Simulation summary

Crystal, Space group, System, experiment, Method, Remark, Result
Ru1 Sb3 Zr5, #193, "point defect Pb_Sb, 1/12 substitution", -, DFT (PBEsol), -, ΔE_sub 0.7 eV
Cu8 Ga6 Ni1 (0001), #148, 9.9 Å thick, -, PET-OMat-S (machine-learned potential), -, surface energy σ 0.9 J/m2
Ca1 Co5 Zn7, #5, "point defect V_Zn[0] (next to 1 Ca, 6 Co and 7 Zn), 26-atom supercell", -, PBEsol+DMFT, -, largest long-lived d-shell local moment in the paramagnetic state 0.902 μ_B; largest instantaneous d-electron local moment 1.570 μ_B
Hf4 S2 Se10 Ti1 Zr1, #1, -, -, HSE06+D3, -, average nearest-neighbor distance around Zr (CN = 6) 2.673 Å
Br2 Cs1 F2 Rb1, #107, "point defect Ba_Rb, 1/5 substitution", -, DFT (PBEsol), -, net spin magnetisation per cell 1 μ_B; highest spin moment of any atom 0.415 μ_B
NiC₄N₂H₈O₄, #12, "point defect F_O, 1/8 substitution", -, SCAN+rVV10, doubtful: it includes the strain energy of another functional's geometry, ΔE_sub 1.2 eV
Pd1 Rh3 (1 1 0), #123, 7.6 Å thick, -, BLYP, doubtful, DOS within ~0.2 eV of E_F 1.874 states/eV per atom
Ni4 U1 Zn1, #216, "point defect Lu_U, 1/4 substitution", -, DFT (r2SCAN), -, DOS within ~0.4 eV of E_F 0.963 states/eV per atom
SiSn, R3m, "Sb substituting for Sn (site 2 of 5), 6.67% Sb", -, DFT (r2SCAN), -, lattice parameter along the a axis 4.282 Å; c-axis lattice parameter 51.72 Å; mean distance between the dopant and its 4 nearest neighbours 2.643 Å; change in cell volume per atom 0.492 %
S2 Sn1, #166, "point defect Rh_Sn (site 2 of 2), 1/12 substitution", undoped S2 Sn1 (2H): band gap 2.18 eV, rVV10, "doubtful: the moment doesn't fit the electron count, so bands are partly filled on this k-mesh", theoretical max. energy gap near E_F 0.608 eV; theoretical electronic gap between occupied and empty levels 0.000 eV
Ag3 Si1 Te4, #31, -, -, DFT (PBEsol), -, theoretical energy band gap 0.0 eV
As1 P2 Ta3, #187, -, -, DFT (PBEsol), -, volume per atom 16 Å³ per atom